Simulation summary

According to r²SCAN, the (001) surface of AgYSe2 (space group P212121) (20.4 Å film) has an E_vac − E_CBM of 4.45 eV.
According to LDA, the (11-20) surface of SnPb4SeTe4 (space group R-3m) (4.5 Å film) has an E_vac − E_CBM of 3.85 eV.
According to HSE06, the (010) surface of NiTa2Ge (space group P21/m) (5.4 Å film) has an E_vac − E_CBM of 4.13 eV.
According to LDA, the (110) surface of LaPSe (space group Pnma) (10.3 Å film) has an E_vac − E_CBM of 3.56 eV.
According to rVV10, a two-dimensional structure of Sc2Sb2Se3Te3 (space group Cm) (2 layers) (remark: doubtful) has an E_vac − E_CBM of 4.22 eV.
According to HSE06, the (10-10) surface of ZnCd2Se3 (space group P31m) (12.6 Å film) has an E_vac − E_CBM of 4.01 eV.
According to vdW-DF2, the (001) surface of cotunnite-type MnF2 (3.4 Å film) (remark: not the ground state) has an E_vac − E_CBM of 4.17 eV.
At the LDA level, a two-dimensional structure of Sn3Hf2S9Se (space group Cm) (1 layer) shows an E_vac − E_CBM of 5.56 eV.
At the HSE06 level, the (100) surface of La5PAs4 (space group Immm) (8.6 Å film) shows an E_vac − E_CBM of 3.10 eV.
At the SOGGA level, the (10-10) surface of Zn2BeSTe2 (space group P63mc) (3.5 Å film) shows an E_vac − E_CBM of 3.08 eV.
According to HISS, the (100) surface of CdZnO2 (space group Pna21) (11.8 Å film) has an E_vac − E_CBM of 4.26 eV.
At the HSE06 level, the (010) surface of RbTlAu2I4 (space group I222) (8.5 Å film) shows an E_vac − E_CBM of 2.83 eV.
At the HSE06 level, the (110) surface of RhSrKH6 (space group F-43m) (10.8 Å film) shows an E_vac − E_CBM of 1.66 eV.
According to r²SCAN, the (110) surface of ZnHgSSe (space group P2221) (8.1 Å film) has an E_vac − E_CBM of 4.25 eV.
According to LDA, a two-dimensional structure of Pt3S2Te4 has an E_vac − E_CBM of 4.54 eV.
At the HSE06 level, the (100) surface of Al2CuAsSe2 (space group I-4m2) (3.9 Å film) shows an E_vac − E_CBM of 3.58 eV.
At the SOGGA level, the (010) surface of Cd2Hg3S3Se2 (space group Imm2) (4.2 Å film) shows an E_vac − E_CBM of 4.09 eV.
According to LDA, the (110) surface of HgCdSeTe (space group Pmc21) (7.7 Å film) has an E_vac − E_CBM of 4.47 eV.
At the r²SCAN level, the (11-20) surface of ZrHgS2 (space group R-3m) (7.2 Å film) shows an E_vac − E_CBM of 4.42 eV.
At the LDA level, the (001) surface of CaCO3 (space group P-1) (18.7 Å film) shows an E_vac − E_CBM of 1.57 eV.
According to r2SCAN+SOC, the (110) surface of ZnBa3N2O (space group P4/mmm) (11.5 Å film) has an E_vac − E_CBM of 1.66 eV.
According to LDA, the (001) surface of cotunnite PbCl2 (space group Pnma) (10.0 Å film) has an E_vac − E_CBM of 4.38 eV.
At the rVV10 level, a two-dimensional structure of Al2Mg2S2Se3 (space group P-3m1) (2 layers) shows an E_vac − E_CBM of 3.70 eV.
At the r2SCAN+rVV10 level, a sheet of PbZnSeTe (space group P3m1) (3 layers) (remark: doubtful) shows an E_vac − E_CBM of 4.59 eV.
At the PBEsol level, the (100) surface of Ca2RbCl5 (space group Immm) (10.5 Å film) shows an E_vac − E_CBM of 2.03 eV.
At the r2SCAN+D3(BJ) level, the (100) surface of PbCsCl2Br (space group P4/mbm) (7.7 Å film) shows an E_vac − E_CBM of 2.97 eV.
At the TM level, the (110) surface of Tl4ZrTe4 (space group C2/m) (16.2 Å film) shows an E_vac − E_CBM of 3.68 eV.
According to PBEsol, the (100) surface of CuYOSe (space group P4/nmm) (3.8 Å film) has an E_vac − E_CBM of 3.10 eV.
At the WC level, the (11-20) surface of GaInNAs (space group P3m1) (5.6 Å film) shows an E_vac − E_CBM of 4.70 eV.
At the r²SCAN level, the (010) surface of Zn2HgSSe2 (space group Cm) (4.0 Å film) shows an E_vac − E_CBM of 3.69 eV.
According to HSE06, the (101) surface of Mg2GeSe4 (space group I-42m) (5.2 Å film) has an E_vac − E_CBM of 3.64 eV.
At the r2SCAN+rVV10 level, the (010) surface of ordered Ba0.5Ca0.5O (space group Pnma) (9.2 Å film) shows an E_vac − E_CBM of 1.16 eV.